Computed values

HSE06 predicts that the point defect Sb_As (q = 0) (site 1 of 6) in GaAl₆As₆Sb in R3m (42-atom cell) has a calculated largest energy gap near the Fermi level of 1.091 eV and a calculated highest occupied to lowest unoccupied eigenvalue gap of 1.091 eV.

PET-OMAD-S (machine-learned potential) predicts that a neutral N vacancy (next to 4 Hf and 2 Y) in Y2HfN3 in I4/mmm (30-atom cell, from the pure elements) has an E_form of 4.03 eV.

PBEsol predicts that the (111) facet of L12 Ni₃Ge (6.1 Å film) has a calculated band-gap energy of 0.00 eV.

mBJ predicts that RhBiS in P2₁3 has a median optical transition energy of 2.282 eV.

r2SCAN gives the point defect V_Si (q = 0) (next to 4 Si) in Si₃C in P3̄m1 (32-atom cell, Si-rich) (remark: doubtful) an E_form of 0.68 eV.

HSE06+D3(BJ) predicts that a 2D slab of monoclinic vanadium ditelluride in C2/m (1 layer) has a calculated band-gap energy of 0.00 eV.

PET-OMAD-S (machine-learned potential) gives Cd₃Zn₃S₄Se₂ in C2 a VRH shear modulus G of 22.81 GPa, a VRH-averaged elastic modulus E of 61.12 GPa, a ν_VRH of 0.340, a polycrystalline P-wave velocity of 4.352 km/s, a transverse acoustic velocity v_T in polycrystalline form of 2.145 km/s and a Θ_D (elastic) of 252.6 K.

r2SCAN predicts that a neutral K vacancy in KBr3 in R-3m (32-atom cell) has a net μ_spin per cell of 0.993 μ_B and a largest atomic spin magnetic moment of 0.050 μ_B.

HISS gives the (112̄0) facet of HfTi₂MoN₄ in P3̄m1 (5.9 Å film) (remark: doubtful: the cells may differ in a second way, such as a distortion that only some of them made, so their differences needn't come from the stated change) an E_vac − E_F of 3.02 eV.

r2SCAN+rVV10 gives the point defect V_N (q = 0) (site 1 of 5) in In₃Al₃N₅P in Cm (36-atom cell, from the pure elements) (remark: doubtful: it includes the strain energy of another functional's geometry) an E_form of 3.02 eV.

MACE-MPA-0 (machine-learned potential) predicts that a neutral Rh vacancy (11-fold site) in SrRh6Sn3As in P-6m2 (33-atom cell, from the pure elements) has an E_form of 1.22 eV.

MACE-MPA-0 (machine-learned potential) gives the (010) facet of Mg₂CuNiGe₂ in Ibam (6.2 Å film) a surface energy of 0.66 J/m^2.